Computed values

Crystal  Symmetry  System  Functional  Remark  Result
AlIn₆As₆Sb  #160  -  PBEsol  -  shear modulus (Hill average) 26.00 GPa; Young's modulus (Hill average) 67.38 GPa; elastic constant C11 93.58 GPa; elastic constant C12 38.26 GPa; elastic constant C13 31.76 GPa
Mg3BN3  P4/mmm  neutral Mg vacancy (4-fold site), 56-atom cell  LDA  doubtful: the moment doesn't fit the electron count, so bands are partly filled on this k-mesh  net spin moment of the cell 1.572 μB; largest spin moment on one atom 0.178 μB
LaHf2Pd9  P4/mmm  Au substituting for Pd (site 1 of 4), 1 in 18  r2SCAN  -  lattice constant a 4.083 Å; lattice constant c 12.08 Å; mean distance from the doped site to its 12 nearest neighbours 2.963 Å; change in volume per atom 0.799 %
MnTl₂SiSe₄  #121  -  PBEsol  not the ground state  lowest optical phonon at the zone centre (negative if imaginary) 17.73 cm⁻¹
MnV₂Ti  #71  point defect Ti(V)⁰, 36-atom cell, μ_i = μ_i(pure element)  r2SCAN  -  formation energy 0.23 eV
Sc5Si2Te  Fmmm  neutral Si-on-Te antisite, 32-atom cell  r2SCAN  -  density of states within about 0.4 eV of the Fermi level 1.133 states/eV per atom
BiLuBa₂O₆  #148  point defect Ge(Bi), 1 out of 4  r2SCAN  -  net spin moment of the cell 1 μB; largest spin moment on one atom 0.119 μB
Zn₂AcPN₄  #121  point defect As(N), 1 out of 16  MACE-MPA-0 (machine-learned potential)  -  substitution energy 2.37 eV
EuAl2Ge2  P-3m1  (11-20) surface, 6.3 Å film  HSE12  -  density of states within about 0.2 eV of the Fermi level 0.111 states/eV per atom; spin polarisation near the Fermi level 59.93 %; largest spin moment on one atom 6.970 μB
ZrHf₂Ba₃O₉  #164  point defect V(Ba)⁰ (site 2 of 2), cell size N_atoms = 45  r2SCAN  -  mean outward shift of the defect site's first shell of neighbours 0.114 Å; largest shift of a host atom 0.126 Å
Nb₂TaC₃(1 0 0)  #129  d_slab = 7.9 Å  optB88-vdW  doubtful: it includes the strain energy of another functional's geometry  surface energy 3.48 J/m²
ZnMg₂O₃(0 1 0)  #40  d_slab = 7.9 Å  r2SCAN  -  calculated band gap 2.85 eV